1. monoclinic BaCu14O8 [#15]: r²SCAN+U relative weight of four-phonon processes in the scattering of heat-conducting phonons at 300 K (r2SCAN+U Boltzmann transport) 19.8 %
2. tetragonal PtVO4 [#109], temperature: 300, grain: 50: r²SCAN+U relative weight of four-phonon processes in the scattering of heat-conducting phonons at 300 K (r2SCAN+U Boltzmann transport) 3.8 %, thermal-conductivity-weighted median phonon mean free path Λ50 at 300 K (Boltzmann transport, r2SCAN with Hubbard U) 97.1 nm, r2SCAN+U lattice thermal conductivity at 300 K for a grain size of 50 nm, normalized to the bulk value 37 %
3. tetragonal Mg4NiO5 [#139], temperature: 300: r²SCAN+U relative weight of four-phonon processes in the scattering of heat-conducting phonons at 300 K (r2SCAN+U Boltzmann transport) 6.0 %, thermal-conductivity-weighted median phonon mean free path Λ50 at 300 K (Boltzmann transport, r2SCAN with Hubbard U) 80.4 nm, enhancement of lattice thermal conductivity by isotopic purification at 300 K (r2SCAN+U) 6.6 %
4. rhombohedral Mg4VO5 [#166], temperature: 300: r²SCAN+U relative weight of four-phonon processes in the scattering of heat-conducting phonons at 300 K (r2SCAN+U Boltzmann transport) 11.2 %, thermal-conductivity-weighted median phonon mean free path Λ50 at 300 K (Boltzmann transport, r2SCAN with Hubbard U) 22.5 nm, enhancement of lattice thermal conductivity by isotopic purification at 300 K (r2SCAN+U) 9.4 %
5. rhombohedral MoBO3 [#167], temperature: 300: r²SCAN+U relative weight of four-phonon processes in the scattering of heat-conducting phonons at 300 K (r2SCAN+U Boltzmann transport) 3.2 %, thermal-conductivity-weighted median phonon mean free path Λ50 at 300 K (Boltzmann transport, r2SCAN with Hubbard U) 94.6 nm
6. β-TiCl3 [P63/mcm]: r²SCAN+U+rVV10 relative weight of four-phonon processes in the scattering of heat-conducting phonons at 300 K (r2SCAN+U Boltzmann transport) 26.6 %, thermal-conductivity-weighted median phonon mean free path Λ50 at 300 K (Boltzmann transport, r2SCAN with Hubbard U) 17.7 nm
7. monoclinic CrTaO4 [#10], temperature: 300: r²SCAN+U relative weight of four-phonon processes in the scattering of heat-conducting phonons at 300 K (r2SCAN+U Boltzmann transport) 8.0 %, thermal-conductivity-weighted median phonon mean free path Λ50 at 300 K (Boltzmann transport, r2SCAN with Hubbard U) 34.1 nm
8. monoclinic La2NiHfO6 [#14], temperature: 300: r²SCAN+U relative weight of four-phonon processes in the scattering of heat-conducting phonons at 300 K (r2SCAN+U Boltzmann transport) 5.1 %, thermal-conductivity-weighted median phonon mean free path Λ50 at 300 K (Boltzmann transport, r2SCAN with Hubbard U) 48.1 nm
9. orthorhombic CrWO4 [#65], temperature: 300: r²SCAN+U relative weight of four-phonon processes in the scattering of heat-conducting phonons at 300 K (r2SCAN+U Boltzmann transport) 2.8 %, thermal-conductivity-weighted median phonon mean free path Λ50 at 300 K (Boltzmann transport, r2SCAN with Hubbard U) 71.4 nm, enhancement of lattice thermal conductivity by isotopic purification at 300 K (r2SCAN+U) 1.4 %
10. triclinic Cs3NiO2(O2) [#2], temperature: 300: r²SCAN+U relative weight of four-phonon processes in the scattering of heat-conducting phonons at 300 K (r2SCAN+U Boltzmann transport) 16.1 %, thermal-conductivity-weighted median phonon mean free path Λ50 at 300 K (Boltzmann transport, r2SCAN with Hubbard U) 6.9 nm
11. monoclinic VO(AsO4) [#9]: r²SCAN+U relative weight of four-phonon processes in the scattering of heat-conducting phonons at 300 K (r2SCAN+U Boltzmann transport) 17.7 %
12. Ba6Ni5O15 [R32], temperature: 300: r²SCAN+U relative weight of four-phonon processes in the scattering of heat-conducting phonons at 300 K (r2SCAN+U Boltzmann transport) 6.7 %, thermal-conductivity-weighted median phonon mean free path Λ50 at 300 K (Boltzmann transport, r2SCAN with Hubbard U) 30.7 nm
13. rhombohedral NiMn(BO3)2 [#148], temperature: 300: r²SCAN+U relative weight of four-phonon processes in the scattering of heat-conducting phonons at 300 K (r2SCAN+U Boltzmann transport) 3.0 %, thermal-conductivity-weighted median phonon mean free path Λ50 at 300 K (Boltzmann transport, r2SCAN with Hubbard U) 60.7 nm
14. monoclinic Na2VO2F [#12], temperature: 300: r²SCAN+U relative weight of four-phonon processes in the scattering of heat-conducting phonons at 300 K (r2SCAN+U Boltzmann transport) 8.3 %, thermal-conductivity-weighted median phonon mean free path Λ50 at 300 K (Boltzmann transport, r2SCAN with Hubbard U) 9.3 nm
15. monoclinic VO(SO4) [#5], temperature: 300: r²SCAN+U relative weight of four-phonon processes in the scattering of heat-conducting phonons at 300 K (r2SCAN+U Boltzmann transport) 12.5 %, thermal-conductivity-weighted median phonon mean free path Λ50 at 300 K (Boltzmann transport, r2SCAN with Hubbard U) 39.3 nm
16. cubic Mg3NiO4 [#221], temperature: 300: r²SCAN+U relative weight of four-phonon processes in the scattering of heat-conducting phonons at 300 K (r2SCAN+U Boltzmann transport) 5.9 %, thermal-conductivity-weighted median phonon mean free path Λ50 at 300 K (Boltzmann transport, r2SCAN with Hubbard U) 204.7 nm